DFT results

Formula	Symmetry	Theory	Result
Ca4RhPt	C2/c	r2SCAN	Fermi-level DOS including spin-orbit effects 0.46 per eV per atom; cohesion energy calculated with SO coupling 3.69 eV per atom
Ta3W2Mo	Cmmm	r2SCAN	Fermi-level DOS including spin-orbit effects 0.74 per eV per atom
Ce<sub>3</sub>TcI<sub>3</sub>	P2<sub>1</sub>/m	r2SCAN+rVV10	Fermi-level DOS including spin-orbit effects 0.69 per eV per atom
Hf<sub>2</sub>MnRh	P4/mmm	r2SCAN	Fermi-level DOS including spin-orbit effects 0.20 per eV per atom; cohesion energy calculated with SO coupling 5.69 eV per atom
Y<sub>6</sub>As<sub>3</sub>TeS<sub>2</sub>	C2/m	r2SCAN	Fermi-level DOS including spin-orbit effects 0.33 per eV per atom
BaPb<sub>8</sub>As<sub>6</sub>	R-3	r2SCAN+rVV10	Fermi-level DOS including spin-orbit effects 0.09 per eV per atom
Cs2AcCo2O6	R-3m	r2SCAN+U	Fermi-level DOS including spin-orbit effects 0.38 per eV per atom
Ni<sub>2</sub>CuAu	I-4m2	r2SCAN	Fermi-level DOS including spin-orbit effects 1.07 per eV per atom
SrAg<sub>2</sub>SbCl<sub>8</sub>	P2/m	r2SCAN+rVV10	Fermi-level DOS including spin-orbit effects 0.25 per eV per atom
Ba<sub>2</sub>Zn<sub>2</sub>Sb<sub>3</sub>	C2/m	r2SCAN+rVV10	Fermi-level DOS including spin-orbit effects 0.03 per eV per atom
Zr<sub>2</sub>AgAu	Pmma	r2SCAN	Fermi-level DOS including spin-orbit effects 0.53 per eV per atom
Ca<sub>2</sub>YAu<sub>3</sub>	Cmmm	r2SCAN	Fermi-level DOS including spin-orbit effects 0.54 per eV per atom